DFT results

Within r²SCAN+rVV10, Rb2RuBrCl5 (I4mm) is found to have a m* of holes parallel to the (001) plane of 6.1 m_0 and a m$_h$* along c of 3.1 m_0.